Calculated properties

TlBa2F7 [P2_1/c, #14]
functional: r2SCAN
bulk modulus B0: 61 GPa

PbZr3O8 [I-42m, #121]
functional: r2SCAN
bulk modulus B0: 178 GPa

Hf4TeO10 [P-1, #2]
functional: r2SCAN
bulk modulus B0: 143 GPa

SrPt5Ge2 [Immm, #71]
functional: r2SCAN
bulk modulus B0: 159 GPa

Pd2PtAl6 [Immm]
functional: PBEsol
bulk modulus B0: 126 GPa

calcium metatantalate [Amm2, #38]
functional: r2SCAN
bulk modulus B0: 206 GPa

Sc6Ti10C15 [Im-3m]
functional: r2SCAN
bulk modulus B0: 206 GPa

Ta2CSb2 [P-3m1, #164]
functional: r2SCAN
bulk modulus B0: 52 GPa

CsZr5O2N4 [P-3m1]
functional: r2SCAN
bulk modulus B0: 173 GPa

Ba2Sr6YbS9 [P-31m]
functional: r²SCAN+rVV10
bulk modulus B0: 53 GPa

Ag2HgGeTe2Se2 [C2]
functional: r²SCAN+rVV10
bulk modulus B0: 33 GPa

Ti2TaMo2Ru2 [Pnma, #62]
functional: r2SCAN
bulk modulus B0: 238 GPa

TiRuTe [F-43m, #216]
functional: r²SCAN+rVV10
bulk modulus B0: 163 GPa

SrPbSeS [P4/mmm, #123]
functional: r²SCAN+rVV10
bulk modulus B0: 54 GPa

ScBC [P63/mmc]
functional: r2SCAN
bulk modulus B0: 231 GPa

Mo19N27 [P31m, #157]
functional: r2SCAN
bulk modulus B0: 333 GPa

CaBe2Te2 [R-3m]
functional: r²SCAN+rVV10
bulk modulus B0: 42 GPa

Ir8ZnAl7 [Pm-3m, #221]
functional: r2SCAN
bulk modulus B0: 252 GPa

RhPdSi [F-43m, #216]
functional: r2SCAN
bulk modulus B0: 203 GPa

BaSr3Ni4 [P3m1, #156]
functional: r2SCAN
bulk modulus B0: 26 GPa

Co3IrSb4S4 [R3, #146]
functional: r2SCAN
bulk modulus B0: 124 GPa

LiMgVO4 [I-4, #82]
functional: r²SCAN+U
bulk modulus B0: 50 GPa

lutetium molybdate [P-42_1m, #113]
functional: r2SCAN
bulk modulus B0: 71 GPa

KS6 [P1, #1]
functional: r²SCAN+rVV10
bulk modulus B0: 11 GPa

Gd3CuO6 [P-1, #2]
functional: r²SCAN+U
bulk modulus B0: 137 GPa

La2MgPd2 [P4/mbm, #127]
functional: r²SCAN+rVV10
bulk modulus B0: 68 GPa

Zn12As7Te2 [C2/m, #12]
functional: r2SCAN
bulk modulus B0: 61 GPa

LiBiSe2 [P-3m1, #164]
functional: r²SCAN+rVV10
bulk modulus B0: 41 GPa

TaCN3 [R-3c]
functional: r2SCAN
bulk modulus B0: 285 GPa

La16CuNi7O32 [P-1, #2]
functional: r²SCAN+U
bulk modulus B0: 138 GPa

HfZr2C3 [C2/m, #12]
functional: r2SCAN
bulk modulus B0: 235 GPa

Cs2SiSe3 [C2/m, #12]
functional: r²SCAN+rVV10
bulk modulus B0: 16 GPa